## alpha-Si3N4 [P31c], -0.75% biaxial strain in the (0001) plane
PBE results
remark: doubtful
hole eff. mass (directional harmonic avg.): 1.462 m_0

## monoclinic WMoO4 [Cm], at 2 GPa
LDA results
hole eff. mass (directional harmonic avg.): 0.429 m_0

## monoclinic GaAlAs2 [Cm], -1.6% uniaxial strain along [100]
PBEsol results
hole eff. mass (directional harmonic avg.): 0.160 m_0
strain energy per atom: 2.269 meV/atom
uniaxial stress (+ tensile, − compressive): -1.961 GPa

## rhombohedral BiIn3O6 [R3]
PBEsol results
hole eff. mass (directional harmonic avg.): 2.315 m_0
shear modulus (VRH average): 52.53 GPa
E_Hill: 140.7 GPa
elastic stiffness c11: 248.5 GPa
elastic stiffness c12: 141.3 GPa

## SnSi3C4 [P-43m], -0.5% biaxial strain in the (111) plane
mBJ+SOC results
hole eff. mass (directional harmonic avg.): 0.683 m_0

## rhombohedral Ag2TaNbO6 [R-3], +2% uniaxial strain along [0001]
mBJ results
remark: doubtful
hole eff. mass (directional harmonic avg.): 1.872 m_0

## Ga2AlAsSb2 [P3m1]
r²SCAN results
hole eff. mass (directional harmonic avg.): 0.122 m_0

## kalsilite (KAlSiO4) [P63]
r²SCAN results
hole eff. mass (directional harmonic avg.): 1.999 m_0

## tetragonal Pb2ZrTiO6 [P4/mmm], at 7.5 GPa
PBEsol results
hole eff. mass (directional harmonic avg.): 0.409 m_0

## cubic Si3C5 [P-43m]
LDA results
hole eff. mass (directional harmonic avg.): 0.481 m_0

## rhombohedral InAlO3 [R32], +1.5% uniaxial strain along [0001]
optB88-vdW results
remark: doubtful
hole eff. mass (directional harmonic avg.): 1.874 m_0

## 4H-SiC, -1.2% biaxial strain in the (0001) plane
r²SCAN results
hole eff. mass (directional harmonic avg.): 0.674 m_0
measured: unstrained SiC (4H, P63mc): hole mass = 1 m_e (300 K)

## trigonal Zn2SSe [P3m1], +1% biaxial strain in the (11-20) plane
PBEsol results
hole eff. mass (directional harmonic avg.): 0.335 m_0
strain energy per atom: 1.363 meV/atom
average in-plane stress (tensile positive): 1.266 GPa

## cubic K2SiF6 [Fm-3m], -0.8% uniaxial strain along [001]
r2SCAN+D3(BJ) results
remark: doubtful
hole eff. mass (directional harmonic avg.): 6.347 m_0

## rhombohedral Mg3Zn2O5 [R-3m], -4.5% biaxial strain in the (0001) plane, other dimensions held
PBE results
hole eff. mass (directional harmonic avg.): 1.147 m_0
strain energy per atom: 53.10 meV/atom
average in-plane stress (tensile positive): -21.22 GPa

## Zn4S3Se [P3m1], -1% uniaxial strain along [0001]
PBE results
hole eff. mass (directional harmonic avg.): 0.389 m_0

## monoclinic Ga3Al3As2Sb4 [Cm], -2.4% biaxial strain in the (100) plane, other dimensions held
r²SCAN results
hole eff. mass (directional harmonic avg.): 0.213 m_0
strain energy per atom: 15.53 meV/atom
average in-plane stress (tensile positive): -4.004 GPa

## hexagonal InGaAl2N4 [P-6m2]
LDA results
hole eff. mass (directional harmonic avg.): 0.581 m_0

## monoclinic AgGaSeTe [Cc], +1.2% biaxial strain in the (001) plane
GLLB-SC results
hole eff. mass (directional harmonic avg.): 0.163 m_0

## orthorhombic ZnPtO3 [Cmcm], at 4 GPa
r²SCAN results
remark: doubtful
hole eff. mass (directional harmonic avg.): 1.418 m_0

## cubic PbTiO3 [Pm-3m], on the lattice of PbZrO3
PBEsol results
remark: doubtful
hole eff. mass (directional harmonic avg.): 1.697 m_0

## beta-NaFeO2-type MgSiN2, -3% biaxial strain in the (100) plane
PBEsol results
hole eff. mass (directional harmonic avg.): 1.361 m_0
strain energy per atom: 21.49 meV/atom
average in-plane stress (tensile positive): -10.79 GPa

## tetragonal KLiZrN2 [P-4m2]
PBE results
hole eff. mass (directional harmonic avg.): 1.136 m_0

## tetragonal WMoO6 [P4cc]
PBEsol results
remark: doubtful
hole eff. mass (directional harmonic avg.): 1.811 m_0

## spinel CdRh2O4
r²SCAN results
hole eff. mass (directional harmonic avg.): 2.636 m_0

## orthorhombic YScAl2N4 [Pmm2], -3% biaxial strain in the (001) plane
LDA results
hole eff. mass (directional harmonic avg.): 0.425 m_0

## hexagonal AuScO2 [P63/mmc]
RPBE results
hole eff. mass (directional harmonic avg.): 0.607 m_0

## hexagonal Rb4PF [P-6m2]
RPBE results
hole eff. mass (directional harmonic avg.): 1.990 m_0

## dolomite-type MgCdC2O6 [R-3], +3.6% shear strain between [1-100] and [0001]
PBE results
remark: doubtful
hole eff. mass (directional harmonic avg.): 2.908 m_0

## rhombohedral CdPbSSe [R3m]
PBEsol results
hole eff. mass (directional harmonic avg.): 0.460 m_0

## monoclinic Hf3Si3N8 [C2]
r²SCAN results
remark: doubtful
hole eff. mass (directional harmonic avg.): 3.543 m_0

## tetragonal BaSrTi2O6 [P4/mmm]
PBEsol results
remark: doubtful
hole eff. mass (directional harmonic avg.): 1.103 m_0